First-principles data

crystal, symmetry, system, theory, remark, result, observed
Cs2HfBr2Cl3I, Fmm2, -, HSE06, -, heat of formation -1.96 eV atom⁻¹, -
ScIn2AlN4, R3m, "Ge atom occupying an Al lattice site, sublattice concentration 1/4", r2SCAN, -, lattice constant a 3.182 Å; unit-cell parameter c 31.16 Å; average distance from the dopant site to its 6 nearest neighbors 2.184 Å; volume change per atom 1.474 %, -
Sc2FeAl4Si2, I4/mmm, "neutral Al vacancy, pure-element reservoirs, 36-atom supercell", r2SCAN, -, defect formation enthalpy ΔH_f 2.38 eV, -
CoCu3, P-6m2, "(11-20) facet, 7.5 Å thick film", AM05, doubtful: it includes the strain energy of another functional's geometry, surface formation energy 2.44 J m⁻², -
TiTaSn, I4/mmm, "(001) facet, 14.6 Å thick film", rVV10, -, workfunction 4.22 eV, -
Rb2AsSnH, P21/m, -, PBEsol, -, heat of formation -0.32 eV atom⁻¹, -
Au3Cu2, C2/m, "(001) surface, 13.4 Å film", BEEF-vdW, doubtful: it includes the strain energy of another functional's geometry, surface formation energy 0.98 J m⁻², Cu0.4Au0.6 (alloy): mean surface energy 0.91 J/m² (1123 K)
MgAuBiTe3, P21/m, "(110) facet, 7.8 Å thick film", HSE12s, -, electron affinity χ 3.87 eV, -
Pd8Cu, I4/mmm, "(110) surface, 17.3 Å film", LDA, -, calculated VBM–CBM gap 0.00 eV, -
NiCu3Al, R3m, "(11-20) facet, 9.1 Å thick film", SevenNet-l3i5 (machine-learned potential), -, surface formation energy 1.63 J m⁻², -
Mg3Hg2Se5, I-4m2, "(100) surface, 8.5 Å film", r2SCAN+rVV10, -, calculated minimum direct energy gap 1.471 eV, -
RbMoPO5Cl, P4/nmm, "(100) surface, 12.9 Å film", HSE06, -, largest atomic spin magnetic moment 0.900 μ_B, -
LaScNiS3, P21/m, "neutral S vacancy (6-fold site), 24-atom cell, from the pure elements", PET-OMat-S (machine-learned potential), -, defect formation enthalpy ΔH_f 3.97 eV, -
BaCu2Al, P63/mmc, "(10-10) facet, 7.4 Å thick film", optPBE-vdW, -, workfunction 3.24 eV, -
La2Pd4AgSi3, P-4m2, "Cu atom occupying a Pd lattice site (site 2 of 3), sublattice concentration 1/16", MS0, doubtful: it includes the strain energy of another functional's geometry, energy of substitution 1.08 eV, -
SrBaCdPbTe4, P-1, -, SevenNet-l3i5 (machine-learned potential), -, V/N 37.0 Å3/atom, -
PtOF2, Pca21, -, rVV10, -, calculated minimum direct energy gap 0.644 eV, -
CaZn3F8, Cm, "neutral F vacancy (site 5 of 8), pure-element reservoirs, 36-atom supercell", HSE06, doubtful: it includes the strain energy of another functional's geometry, defect formation enthalpy ΔH_f 6.03 eV, -
Fe5B2, Cmmm, -, SevenNet-0 (machine-learned potential), without LO-TO splitting, highest phonon wavenumber at q = 0 (without LO–TO splitting) 675 cm⁻¹, -
SrBeAsH, P3m1, "neutral interstitial H, pure-element reservoirs, 36-atom supercell", LDA, doubtful: it includes the strain energy of another functional's geometry, defect formation enthalpy ΔH_f 1.13 eV, -
Sc8GeAs5, I-4, "Y atom occupying a Sc lattice site (site 2 of 2), sublattice concentration 1/16", r2SCAN, -, density of states within about 0.4 eV of the Fermi energy 0.857 states/eV per atom, -
Sb2STe2, Pm, "2D form, 2-layer slab", r2SCAN+D3(BJ), -, conduction-band effective mass 0.15 m_0, -
Sr3Pt4Ga7, P-1, "neutral Ga vacancy (5-fold site), 28-atom simulation cell", PBEsol, -, density of states within about 0.4 eV of the Fermi energy 0.428 states/eV per atom, -
Sr3Zr2RuO9, P4/mmm, -, PBEsol, doubtful, largest atomic spin magnetic moment 1.102 μ_B, -
Sc8Ta, I4/mmm, -, r2SCAN+SOC, -, density of states within about 0.2 eV of the Fermi energy 1.384 states/eV per atom, -
Pt4Au5, I4/mmm, "(110) facet, 6.0 Å thick film", PBEsol, -, surface formation energy 1.95 J m⁻², -
Co2HfSi2, I4/mmm, -, r2SCAN+rVV10+SOC, -, density of states within about 0.4 eV of the Fermi energy 0.467 states/eV per atom, -
La2IrSn8, Cmmm, "Ga atom occupying a Sn lattice site (site 2 of 3), sublattice concentration 1/24", BEEF-vdW, -, density of states within about 0.4 eV of the Fermi energy 0.434 states/eV per atom, -
GdAl2Si2, P-3m1, "(11-20) facet, 4.2 Å thick film", r2SCAN, -, net magnetization 1.43 μB/atom, -
Ag8Ga, I4/mmm, "(100) facet, 8.5 Å thick film", r2SCAN+SOC, -, density of states within about 0.2 eV of the Fermi energy 0.335 states/eV per atom, -
IrInO4, P2/c, -, HISS+SOC, doubtful, calculated minimum direct energy gap 1.988 eV, -
BaMg2Ag4, I4/mmm, "neutral Mg on the Ag site, pure-element reservoirs, 28-atom supercell", PBEsol, -, defect formation enthalpy ΔH_f 0.21 eV, -